Simulation summary

Task: estimate the r²SCAN result for LaYIn2 [P4/mmm].
Answer: ħω_p (intraband, unscreened) 3.57 eV, lowest plasmon excitation energy 11.96 eV, negative of the ratio of the real to the imaginary part of the permittivity at 633 nm 0.23, solar absorptance of an opaque sample 39 %, T_lum (film thickness 10 nm) 20 % and energy width ΔE of the hyperbolic window 0.00 eV

Q: What does r²SCAN give for CaRhGa2 [Pnma]?
A: The ħω_p (intraband, unscreened) is 2.27 eV, the minimum unscreened plasma energy over polarizations is 2.00 eV, the lowest plasmon excitation energy is 13.87 eV, the negative of the ratio of the real to the imaginary part of the permittivity at 633 nm is 0.03, the solar absorptance of an opaque sample is 46 % and the T_lum (film thickness 10 nm) is 27 %.

Q: What does r²SCAN give for Zr4SnN2S [P-6m2]?
A: The ħω_p (intraband, unscreened) is 5.01 eV, the minimum unscreened plasma energy over polarizations is 3.04 eV, the lowest plasmon excitation energy is 16.88 eV, the negative of the ratio of the real to the imaginary part of the permittivity at 633 nm is 0.07, the solar absorptance of an opaque sample is 39 % and the T_lum (film thickness 10 nm) is 26 %.

Task: estimate the r²SCAN result for HfRh [Immm].
Answer: ħω_p (intraband, unscreened) 3.74 eV, minimum unscreened plasma energy over polarizations 2.59 eV, lowest plasmon excitation energy 12.92 eV, solar absorptance of an opaque sample 46 %, T_lum (film thickness 10 nm) 24 % and energy width ΔE of the hyperbolic window 0.00 eV

Task: estimate the r²SCAN result for Ni2Pt2Cu [Immm].
Answer: ħω_p (intraband, unscreened) 5.18 eV, minimum unscreened plasma energy over polarizations 4.59 eV, negative of the ratio of the real to the imaginary part of the permittivity at 633 nm 0.74, solar absorptance of an opaque sample 28 %, T_lum (film thickness 10 nm) 22 % and energy width ΔE of the hyperbolic window 0.00 eV

Q: What does r²SCAN give for Pd4AuZn5 [P4/mmm]?
A: The ħω_p (intraband, unscreened) is 6.99 eV, the minimum unscreened plasma energy over polarizations is 6.39 eV, the negative of the ratio of the real to the imaginary part of the permittivity at 633 nm is 1.3, the solar absorptance of an opaque sample is 27 %, the T_lum (film thickness 10 nm) is 45 % and the energy width ΔE of the hyperbolic window is 0.00 eV.

Q: What does r²SCAN give for PuFeC2 [P4/nmm]?
A: The ħω_p (intraband, unscreened) is 1.30 eV, the lowest plasmon excitation energy is 17.85 eV, the solar absorptance of an opaque sample is 47 %, the T_lum (film thickness 10 nm) is 24 % and the absorptive part ε_2 of the interband dielectric function averaged from 800 to 2500 nm is 31.

Task: estimate the r²SCAN result for Sc2NbPd9 [P4/mmm].
Answer: ħω_p (intraband, unscreened) 3.21 eV, minimum unscreened plasma energy over polarizations 3.02 eV, lowest plasmon excitation energy 9.12 eV, solar absorptance of an opaque sample 43 %, T_lum (film thickness 10 nm) 13 % and energy width ΔE of the hyperbolic window 0.00 eV

Task: estimate the r²SCAN result for CuAl [Pmmn].
Answer: ħω_p (intraband, unscreened) 5.60 eV, minimum unscreened plasma energy over polarizations 4.98 eV, lowest plasmon excitation energy 16.85 eV, negative of the ratio of the real to the imaginary part of the permittivity at 633 nm 0.33, solar absorptance of an opaque sample 31 % and T_lum (film thickness 10 nm) 12 %

Q: What does r²SCAN give for RhPd2Zn3 [P4/mmm]?
A: The ħω_p (intraband, unscreened) is 5.54 eV, the minimum unscreened plasma energy over polarizations is 5.30 eV, the negative of the ratio of the real to the imaginary part of the permittivity at 633 nm is 0.34, the solar absorptance of an opaque sample is 39 %, the T_lum (film thickness 10 nm) is 29 % and the energy width ΔE of the hyperbolic window is 0.00 eV.

Q: What does r²SCAN give for Cu3Au-type Pt3Sn?
A: The ħω_p (intraband, unscreened) is 2.35 eV, the solar absorptance of an opaque sample is 43 %, the T_lum (film thickness 10 nm) is 10 % and the absorptive part ε_2 of the interband dielectric function averaged from 800 to 2500 nm is 19.

Task: estimate the r²SCAN result for Mo2GeC [P6_3/mmc].
Answer: ħω_p (intraband, unscreened) 5.37 eV, minimum unscreened plasma energy over polarizations 4.99 eV, lowest plasmon excitation energy 22.68 eV, negative of the ratio of the real to the imaginary part of the permittivity at 633 nm 0.44, solar absorptance of an opaque sample 38 % and T_lum (film thickness 10 nm) 23 %